Computed values

Q: What does PBEsol on HSE06 geometries give for the (Ga_Sn–Ga_Sn) defect complex in cassiterite (SnO₂) (charge -1, spin 1/2, about Cs symmetry, nucleus: Sn with 6 O at 2.06 to 2.08 Å, 4.68 Å from the atom with the most spin) (remark: the isotropic part lacks core polarization)?
A: The isotropic component of the tin-119 hyperfine tensor is 36.1 MHz and the ¹¹⁹Sn dipolar hyperfine coupling T (A∥ = a_iso + 2T) is 0.56 MHz.